Within r2SCAN, cleavage on the (110) plane of RuO2 (P42/mnm) (rutile-type structure, cut between atomic planes 0.70 Å apart, with O outermost on both sides) (remark: not checked against measurements) is found to have a relaxed work of separation (both faces together, in the 1×1 cell) of 2.81 J/m².
Re on Al's site in α-Al2O3 (R-3c) (charge +1, spin 3/2, about C3 symmetry, nucleus: O with 4 Al at 1.82 to 1.98 Å, 3.85 Å from the atom with the most spin, mean of 3 alike) was studied in HSE06, where its isotropic ¹⁷O hyperfine coupling a equals -1.14 MHz, its axial ¹⁷O hyperfine coupling b (A∥ = a + 2b) equals -0.33 MHz, its quadrupole coupling eQVzz/h of ¹⁷O equals 2.29 MHz, its field-gradient asymmetry η equals 0.44, its net spin on the atom (in its Voronoi cell) equals 0.003 electrons and its net p spin on the atom (in its PAW sphere) equals 0.002 electrons.
A Hf–Ga defect pair (Hf$_{\mathrm{Al}}$–Ga$_{\mathrm{Al}}$) in wurtzite AlN (charge +1, atom: N with 2 Al at 1.90 Å, 1 Ga at 1.97 Å and 1 Hf at 2.04 Å, 2.0 Å from the defect) was studied in HSE06 ΔSCF on r²SCAN geometries (remark: such values missed their lab check), where its core-level N 1s binding-energy shift (relative to the perfect crystal) equals 0.79 eV.
The reaction In-O + HF → In-F + H-O of one molecule with one In-O bond in amorphous InGaZnO$_{4}$ network (at one 2.1 Å bond picked for a low product, with the attacked In bonded to 5 O, and the leaving O to 2 In and 2 Zn at angles of 101°, 119° and 128° to the bond) was studied in r²SCAN+rVV10 (remark: this method missed its lab check on reaction energies; a learned potential made the glass; the search is unsure in glasses with a metal; the molecule falls apart with no barrier; the attacked bond doesn't fully break), where its reaction energy (from the free gas and the empty glass, negative if favourable) equals -1.34 eV.